We ran r2SCAN ΔSCF on r2SCAN+rVV10 geometries on a surface Ir atom (bonded to O and 9 Ir, and to Co of the adsorbate; 1.1 Å below the adsorbate-free surface's top heavy atom) beside reacted CoCp(CO)2 (split into C6H5CoO (on Ir) and CO (on Ir)) on O-covered Ir(111) (0.25 ML, fcc sites, 2×2) (0.98 nm⁻² coverage) (remark: its lab check passed, but had no case like this; other products may be lower) and found that its BE(Ir 4f7/2) relative to the Fermi edge with single-line experimental calibration is 60.85 eV, its iridium 4f7/2 core-electron binding energy shift (ΔCEBE) from the same level in the substrate is 0.04 eV, its initial-state component of the Ir 4f7/2 binding energy shift with respect to the substrate line is -0.03 eV and its final-state component of the Ir 4f7/2 CLS (referenced to the substrate line) is 0.07 eV.